Simulation summary

| formula | space group | method | remark | top zone-centre optical mode [cm-1] |
|---|---|---|---|---|
| LaYAl2O6 | P4/mmm | DFT-PBE | without LO-TO splitting | 765 |